Calculated properties

When WCo5 in Cmmm is calculated with r2SCAN meta-GGA, the net magnetic moment is 0.94 μB/atom. When BaAg2Ge3 in P6/mmm, #191 is calculated with v2-sregTM, the density of states within about 0.2 eV of the Fermi level is 0.441 states/eV per atom. When BaMoPO6 in P312, #149 is calculated with DFT (PBEsol) (remark: doubtful: the gap is so narrow that the bands may be crossed or inverted), the computed band gap is 0.12 eV. When SrAuAs in P-6m2, #187 is calculated with DFT-LDA, the density of states within about 0.2 eV of the Fermi level is 0.252 states/eV per atom and the mean Fermi velocity is 3.935 10⁵ m/s. We ran rev-vdW-DF2 on tetradymite-type Sb2SeTe2 in R-3m, #166 (+1.8% shear strain between [1-100] and [0001]) and found that its energy relative to the unstrained cell is 0.735 meV/atom and its shear stress is 0.409 GPa. When Ag5Li3 in P4/mmm, #123 (-0.5% biaxial strain in the (110) plane) is calculated with DFT (PBEsol), the volume is 16.9 Å³/atom. We ran rVV10 on TaSe2 in R-3m and found that its formation energy is -0.71 eV/atom. When Nb15Al in Pm-3m is calculated with OFR2, the density of states within about 0.4 eV of the Fermi level is 1.182 states/eV per atom. When Ca3ZnO4 in Amm2, #38 is calculated with MACE-MPA-0 (machine-learned potential), the lowest optical phonon at the zone centre (negative if imaginary) is 59.64 cm⁻¹. We ran DFT-LDA on AgCdPS4 in I-4, #82 and found that its mean electron effective mass is 0.25 m_e. We ran DFT-LDA on Cu2CdSiTe4 in Aem2, #39 and found that its formation energy is -0.05 eV/atom. When Zn4TeSSe2 in Cm, #8 (+1.2% uniaxial strain along [010]) is calculated with r2SCAN meta-GGA, the computed smallest direct gap is 1.459 eV. We ran r2SCAN+rVV10 on TiSe2 in R-3m, #166 (+2.4% biaxial strain in the (0001) plane) (remark: doubtful: the average over energy may be far from the value at the Fermi level itself, and can even change the other way) and found that its density of states within about 0.2 eV of the Fermi level is 0.182 states/eV per atom. We ran MACE-MPA-0 (machine-learned potential) on PbBiSbB2O7 in R3, #146 and found that its lowest optical phonon at the zone centre (negative if imaginary) is -29.70 cm⁻¹. When In4N2PAs in Cm is calculated with r2SCAN meta-GGA, the density is 5.876 g/cm³, the mean distance to the nearest neighbour is 2.286 Å, the lattice constant a is 14.57 Å, the lattice constant b is 3.861 Å, the lattice constant c is 6.713 Å and the β of the conventional cell is 117.4 °. We ran HSE06 hybrid DFT on Ba2Pt3CuSn4 in P-4m2, #115 (at 1.5 GPa) and found that its computed band gap is 0.00 eV. When ZrTi4Se10 in P-3m1 is calculated with r2SCAN+D3(BJ) (remark: doubtful: two programs disagree under rVV10), the lattice constant c is 30.26 Å. When KBiSTe in R3m, #160 is calculated with HSE06 hybrid DFT (remark: doubtful), the hole mass (harmonic mean over directions) is 1.271 m_e. When InAlPAs in P3m1, #156 is calculated with DFT (PBEsol), the bulk modulus is 68 GPa. We ran PET-OMat-S (machine-learned potential) on Sn3STe2 in Cm (remark: without LO-TO splitting) and found that its highest zone-center phonon frequency is 182 cm-1. We ran rMS-RPBEl on LaIrPd in Imma, #74 (+3% biaxial strain in the (001) plane) and found that its computed band gap is 0.00 eV. When Ba6ScPbO2 in P4/mmm, #123 (P4/mmm order with 33% unlike pairs) is calculated with vdW-DF3-opt2 (remark: doubtful: it includes the strain energy of another functional's geometry), the energy relative to the Fm-3m order is -0.101 meV/atom. We ran DFT-LDA on ZrTa6C7 in C2/m, #12 and found that its computed band gap is 0.00 eV. We ran r2SCAN meta-GGA on AuPd2Sn2 in Pmma, #51 and found that its formation energy is -0.38 eV/atom.